Computed values

- TaRuAs in F-43m: r²SCAN (remark: doubtful) CBM effective mass 0.25 mₑ
- rhombohedral NaGeP in R3m: MS1 CBM effective mass 0.29 mₑ
- monoclinic ordered CuAlSe0.5S1.5 in C2: GGA-PBEsol CBM effective mass 0.19 mₑ
- tetragonal ordered Cd0.6Hg0.4Se0.2Te0.8 in I-4m2: r2SCAN+rVV10 CBM effective mass 0.04 mₑ
- Sr2Ca2MgCdAs2Sb2 in Cm: MS1 CBM effective mass 0.17 mₑ
- TeAsI in P63mc: r²SCAN CBM effective mass 0.25 mₑ
- orthorhombic Na2HgBr4 in Cmmm: BEEF-vdW CBM effective mass 0.43 mₑ
- monoclinic ordered MgSiP0.5Sb1.5 in C2: mBEEF CBM effective mass 0.32 mₑ
- orthorhombic InAlTe3 in Cmc21: HSE06+D3(BJ) CBM effective mass 0.46 mₑ
- monoclinic Rb6Cl2IBr3 in C2: GGA-PBEsol CBM effective mass 0.37 mₑ
- rhombohedral ScInSSe in R3m: r²SCAN CBM effective mass 0.48 mₑ
- trigonal Na3IF2 in P-3m1: SOGGA11 CBM effective mass 0.58 mₑ
- orthorhombic Sc4S3O4 in Amm2: optB88-vdW (remark: doubtful) CBM effective mass 0.41 mₑ
- monoclinic Bi3SbSSeTe4 in Cm: mTASK CBM effective mass 0.22 mₑ
- orthorhombic RbH2I in Pmmn: GGA-PBEsol CBM effective mass 0.52 mₑ
- orthorhombic ordered Mg0.25Zn0.25Hg0.5Se0.25Te0.75 in Pmm2: r²SCAN CBM effective mass 0.07 mₑ